Calculated properties

crystal & symmetry & theory & net magnetic moment μ [Bohr magnetons per atom] \\
\hline
Cu(OH)Cl & P21/c & r2SCAN+rVV10 & 0.0 \\